Simulation summary

Crystal; Space group; System; Method; Result
silver(III) fluoride (AgF3); Im-3; neutral V_F defect, 32-atom supercell; HSE06; density of states within about 0.4 eV of the Fermi energy 0.231 states/eV per atom
Sb2AsS2; C2/m; Ga substituting for Sb (3-fold site), 1 in 12; r2SCAN+D3(BJ); "lattice constant a 10.86 angstrom; unit-cell parameter b 3.951 angstrom; unit cell dimension c 12.53 angstrom; average distance from the dopant site to its 3 nearest neighbors 2.367 angstrom; ΔV/V (per-atom volumes) 0.307 %"
lead tin selenide PbSnSe2; R-3m; -; HISS; theoretical smallest direct gap 0.301 eV
nickel silicide Ni7Si3; C2/m; (100) face, 6.0 Å thick layer; r2SCAN; theoretical energy gap 0.00 eV